Calculated properties

transition-state theory on PBEsol with r2SCAN+rVV10's prefactor run on Ag monomer at an A step (square microfacet) on Al(111) (remark: the same calculation in r2SCAN+rVV10 missed its lab check on barriers; only a scale, as the barrier is under 3 kT) finished: rate per path of hopping on the terrace (25 °C) = 7e+10 s⁻¹, rate per path of hopping on the terrace (100 °C) = 1.3e+11 s⁻¹, rate per path of hopping on the terrace (250 °C) = 2.5e+11 s⁻¹, rate per path of hopping on the terrace (400 °C) = 3.7e+11 s⁻¹
transition-state theory on RPBE with PBEsol's prefactor run on Mg/Ti(0001) (single adatom, B step, triangular microfacet) (remark: the same calculation in r2SCAN+rVV10 missed its lab check on barriers; only a scale, as the barrier is under 3 kT) finished: rate per path of hopping on the terrace (100 °C) = 2.5e+11 s⁻¹, rate per path of hopping on the terrace (250 °C) = 4.9e+11 s⁻¹, rate per path of hopping on the terrace (400 °C) = 7.2e+11 s⁻¹
transition-state theory on RPBE run on a single Zr adatom at an A step (with a square microfacet) of Co(0001) (remark: the same calculation in r2SCAN+rVV10 missed its lab check on barriers; only a scale, as the barrier is under 3 kT) finished: rate per path of hopping on the terrace (400 °C) = 1.2e+11 s⁻¹
transition-state theory on r2SCAN+rVV10 with PBEsol's prefactor run on a single Sb adatom at a B step (with a triangular microfacet) of Pt(111) (remark: this method missed its lab check on barriers; the slab's magnetism may be an artefact) finished: rate per path of hopping on the terrace (25 °C) = 5.1e+06 s⁻¹, rate per path of hopping on the terrace (100 °C) = 7.1e+07 s⁻¹, rate per path of hopping on the terrace (250 °C) = 1.4e+09 s⁻¹, rate per path of hopping on the terrace (400 °C) = 7.4e+09 s⁻¹
transition-state theory on PBEsol run on In/Pd(111) (single adatom, B step, triangular microfacet) (remark: the same calculation in r2SCAN+rVV10 missed its lab check on barriers; the program warned about an electronic state; only a scale, as the barrier is under 3 kT) finished: rate per path of hopping on the terrace (250 °C) = 1.6e+11 s⁻¹, rate per path of hopping on the terrace (400 °C) = 2.5e+11 s⁻¹
transition-state theory on r2SCAN+rVV10 run on single Zn adatom at a close-packed step of Cu(100) (remark: this method missed its lab check on barriers) finished: rate per path of hopping on the terrace (25 °C) = 410000 s⁻¹, rate per path of hopping on the terrace (100 °C) = 1.1e+07 s⁻¹, rate per path of hopping on the terrace (250 °C) = 4.2e+08 s⁻¹, rate per path of hopping on the terrace (400 °C) = 3.2e+09 s⁻¹
transition-state theory on PBEsol run on isolated Ru adatom at the B step of Ru(0001) (triangular microfacet) whose edge row has Ta in every third site (remark: the same calculation in r2SCAN+rVV10 missed its lab check on barriers; the added element's arrangement is assumed) finished: rate per path of hopping on the terrace (25 °C) = 0.13 s⁻¹, rate per path of hopping on the terrace (100 °C) = 65 s⁻¹, rate per path of hopping on the terrace (250 °C) = 79000 s⁻¹, rate per path of hopping on the terrace (400 °C) = 4.1e+06 s⁻¹
transition-state theory on PBEsol run on Bi monomer at an A step (square microfacet) on Hf(0001) (remark: the same calculation in r2SCAN+rVV10 missed its lab check on barriers; only a scale, as the barrier is under 3 kT) finished: rate per path of hopping on the terrace (100 °C) = 6.5e+10 s⁻¹, rate per path of hopping on the terrace (250 °C) = 1.4e+11 s⁻¹, rate per path of hopping on the terrace (400 °C) = 2.2e+11 s⁻¹
transition-state theory on PBEsol with r2SCAN+rVV10's prefactor run on a single Al adatom at an A step (with a square microfacet) of Re(0001) (remark: the same calculation in r2SCAN+rVV10 missed its lab check on barriers; only a scale, as the barrier is under 3 kT) finished: rate per path of hopping on the terrace (250 °C) = 2.4e+11 s⁻¹, rate per path of hopping on the terrace (400 °C) = 4.3e+11 s⁻¹